DFT results

Crystal & Case & Functional & Si(central)–O(leaving) Wiberg index & IAO charge on the central Si atom [e] & IAO partial charge of the leaving oxygen atom [e] \\
\hline
second transition state in the aqueous cleavage of the Si-O bond of Si(OH)F2-OH by HF2⁻ with NH4⁺ & 3 further explicit waters, etchant at 1 mol/L, its parts already together, associative path; at this point: H transfer & ωB97M-V/SMD//B3LYP-D4 & 0.60 & 2.02 & -0.78 \\
SiF$_3$-OSiH$_3$ cluster model of SiO$_2$ at the second transition state of silicon–oxygen bond scission by OH⁻ in aqueous medium & no further explicit waters, etchant at 1 mol/L, associative path; at this point: Si-O breaks and H transfer & ωB97M-V/SMD//B3LYP-D4 & 0.13 & 2.09 & -1.12 \\